DFT results

* rocksalt (RS) Al0.67Sc0.33N supercell with substitutional doping of 4.17 Zn per 100 cations and 4.17 O per 100 anions, zero pressure, one Al30Sc16Zn2N46O2 SQS: r2SCAN+rVV10 effective coordination number of N 5.8, mean bond length of N 2.095 Å, effective coordination number of O 4.7, mean bond length of O 2.081 Å
* rock salt AlN with Mg on 16.7% of the cation sites and Ge on 16.7% of the cation sites, stress-free, one quasi-random Al32Mg8Ge8N48 cell: r2SCAN+rVV10 effective coordination number of N 5.9, mean bond length of N 2.042 Å
* N-doped antipolar Pbca Hf0.5Zr0.5O2 (3.12% of anion sites) with charge-compensating vacancies on 1.56% of the O sites, in-plane lattice fixed to the polar phase's (111) plane at -2% biaxial strain, most stable orientation of this phase, one Hf16Zr16O61N2 special quasirandom structure: r2SCAN+rVV10 effective coordination number of N 3.8, mean bond length of N 2.105 Å
* B-Lu codoped zincblende AlN with 4.17% and 4.17% of the cations replaced, respectively, zero pressure, one Al44B2Lu2N48 SQS: r2SCAN+rVV10 effective coordination number of N 3.9, mean bond length of N 1.880 Å
* layered hexagonal (held flat) GaN with Mg on 8.33% of the cation sites and Hf on 8.33% of the cation sites, clamped to the wurtzite phase's (0001) plane at -2% biaxial strain, one quasi-random Ga40Mg4Hf4N48 cell: r2SCAN+rVV10 effective coordination number of N 3.1, mean bond length of N 1.846 Å
* antipolar orthorhombic (Pbca) ZrO2 with V on 3.12% of the cation sites and N on 1.56% of the anion sites, stress-free, one quasi-random Zr31VO63N cell: r2SCAN+rVV10 effective coordination number of N 1.0, mean bond length of N 1.632 Å